Computed values

PBEsol gives boron substituting for germanium (site 1 of 7) in Sn₅Ge₇ (P3m1) (substituted fraction x = 1/21) (remark: doubtful) a substitutional energy of 1.54 eV.
PBEsol gives bismuth substituting for lead (site 2 of 5) in Sn₂Pb₅Se₂Te₅ (Cm) (substituted fraction x = 1/15) a substitutional energy of 0.86 eV.